Computed values

tetragonal Mn2B [I4/mcm]
functional: DFT (PBEsol)
formation energy: -0.5 eV per atom
measured: formation enthalpy -91.6 kJ/mol (tetragonal, 298 K)

cubic Ba4Co [Pm-3m]
functional: HISS
Poisson's ratio from the Hill-averaged bulk and shear moduli: 0.227
polycrystalline longitudinal sound velocity: 2.475 km/s
transverse wave speed c_T in a polycrystalline solid: 1.471 km/s
elastic Debye temperature θ_D: 133.2 K

rhombohedral ordered Si0.4Ge0.6 [R3m], at p = 4.5 GPa
functional: HSE06 hybrid DFT
computed direct band gap: 1.678 eV

rhombohedral Ge3Si6C [R3m], (0001) in-plane biaxial strain of +2%, no out-of-plane cell relaxation
functional: DFT (PBEsol)
average DOS within approximately ±0.2 eV of the Fermi level: 0.075 states/eV per atom
elastic strain energy: 9.388 meV per atom
mean biaxial stress (tension positive): 3.970 GPa

monoclinic Ni3AlZn2Ga [C2/m], (010) plane strained biaxially by -1.6%
functional: r2SCAN meta-GGA
maximum first-shell bond length around zinc: 2.453 angstrom
(010) out-of-plane strain: 1.157 %

tetragonal Pt5Ni2 [I4/mmm], under uniaxial strain of +1.5% in the [110] direction
functional: HSE06 hybrid DFT
remark: doubtful: the cells may be in different spin or electronic states, so their differences needn't come from the stated change
average volume per atom: 14 Å³ per atom

rhombohedral CAtN [R3m]
functional: rVV10
formation energy: 0.4 eV per atom

rhombohedral MoSi4C5 [R3m], (0001) plane strained biaxially by -0.5%
functional: DFT (PBEsol)
average volume per atom: 11 Å³ per atom

cubic CaSiSe3 [Pm-3m]
functional: HSE06 hybrid DFT
lowest zone-center optical phonon frequency (negative if imaginary): -129.2 1/cm

tetragonal Sc5In4Tl [P4/mmm]
functional: OFR2
remark: doubtful: it includes the strain energy of another functional's geometry
formation energy: -0.5 eV per atom

orthorhombic SrPd5Ga2 [Immm], (100) plane strained biaxially by -2.4%
functional: HSE06 hybrid DFT
average DOS within approximately ±0.2 eV of the Fermi level: 0.218 states/eV per atom
elastic strain energy: 12.01 meV per atom
mean biaxial stress (tension positive): -4.638 GPa

trigonal Sn3SeTe2 [P-3m1], using the Ge3SeTe2 cell parameters
functional: r2SCAN+rVV10
computed band-gap energy: 0.0 eV

LiIn2F6 [P321]
functional: LAK
average DOS within approximately ±0.2 eV of the Fermi level: 0.133 states/eV per atom

Ni2CuGa [P4/mmm], on the lattice of Ni2CuSn
functional: HSE06 hybrid DFT
magnetization M: 0.0 Bohr magnetons per atom

tetragonal SrIr2Si2 [I4/mmm], under uniaxial strain of -3% in the [100] direction
functional: HSEsol
average DOS within approximately ±0.2 eV of the Fermi level: 0.210 states/eV per atom

rhombohedral Sc4IrAg2Zn [R-3m]
functional: BEEF-vdW
computed band-gap energy: 0.0 eV

trigonal Ga3PAsSb [P3m1]
functional: DFT (PBEsol)
lowest zone-center optical phonon frequency (negative if imaginary): 45.26 1/cm

monoclinic Fe2Co3Pd4 [C2/m]
functional: HSE06 hybrid DFT
computed band-gap energy: 0.0 eV

cubic NaMoTl2F6 [Fm-3m]
functional: PBEsol+SOC
magnetization M: 0.3 Bohr magnetons per atom

tetragonal Rh3Ni3Ru2Al8 [P4/mmm], (001) plane strained biaxially by -0.5%
functional: SevenNet-0 (machine-learned potential)
elastic strain energy: 0.283 meV per atom
mean biaxial stress (tension positive): -0.686 GPa

cubic PdAgZnAl [F-43m]
functional: DFT (PBEsol)
average volume per atom: 15 Å³ per atom

rhombohedral Sn3CuNi2 [R-3c]
functional: DFT (PBEsol)
stiffness matrix element C33: 180.9 GPa
stiffness matrix element C44: 78.80 GPa
Poisson's ratio from the Hill-averaged bulk and shear moduli: 0.318
polycrystalline longitudinal sound velocity: 4.598 km/s
transverse wave speed c_T in a polycrystalline solid: 2.374 km/s
elastic Debye temperature θ_D: 306.7 K

orthorhombic ordered Cs0.5Na0.5BiTi2O6 [Amm2], (001) plane strained biaxially by -0.5%
functional: DFT (PBEsol)
remark: doubtful
electron band mass: 0.53 m_e

trigonal Mo3MnIn2C2 [P3m1]
functional: PET-OMat-S (machine-learned potential)
stiffness matrix element C44: 81.60 GPa
Poisson's ratio from the Hill-averaged bulk and shear moduli: 0.280
polycrystalline longitudinal sound velocity: 5.475 km/s
transverse wave speed c_T in a polycrystalline solid: 3.028 km/s
elastic Debye temperature θ_D: 414.6 K

Gd2CN2O2 [P-3m1], +0.75% biaxial strain in the (0001) plane
functional: DFT (PBEsol)
(0001) out-of-plane strain: -0.580 %

monoclinic ordered ScGa2Al0.5In0.5O6 [C2]
functional: r2SCAN meta-GGA
shortest Ga–X distance (X in the first shell): 1.823 angstrom
maximum first-shell bond length around gallium: 1.893 angstrom

Ni3Sn2In [Cmcm]
functional: PET-OMat-S (machine-learned potential)
formation energy: -0.2 eV per atom

monoclinic Re2MoTe6 [C2/m], at p = 2 GPa
functional: optB88-vdW
computed band-gap energy: 0.0 eV

orthorhombic Nb5Pb [Cmmm]
functional: r2SCAN meta-GGA
average volume per atom: 19 Å³ per atom

rhombohedral RbZnSeH [R-3m]
functional: r2SCAN meta-GGA
computed band-gap energy: 2.4 eV

cubic BeMg3S4 [P-43m]
functional: DFT (PBEsol)
remark: doubtful
direction-averaged hole mass m_h (harmonic mean): 0.707 m_e

Co7Pd [P-6m2]
functional: MACE-MPA-0 (machine-learned potential)
incompressibility: 191 GPa